Simulation summary

crystal	space group	system	method	remark	result
cubic PbHgPd2	Fm-3m	-	r²SCAN	-	volume 18.8 Å³/atom
orthorhombic Sn2CrHf	Pbam	non-spin-polarized	r²SCAN	-	calculated band gap 0.00 eV
triclinic TiHfYLa2LiO9	P-1	(0 1 1) slab	r²SCAN	-	surface energy 1.21 J/m2
Mg3Be2(CN2)5	C2/m	(113) surface	r²SCAN	may be polar	surface energy 0.52 J/m2
rhombohedral Zn3BN3	R-3	-	r²SCAN	-	density 4.96 g/cm³; energy above competing phases 59 meV/atom; cohesive energy 3.92 eV/atom
orthorhombic RhSr2O5	Pnma	-	r²SCAN	-	volume 13.3 Å³/atom
monoclinic SnTiAg2O6	P2/m	-	r2SCAN+rVV10	-	volume 12.3 Å³/atom
LiBe4P3	I4mm	-	r²SCAN	-	shear modulus 29 GPa; Young's modulus 74 GPa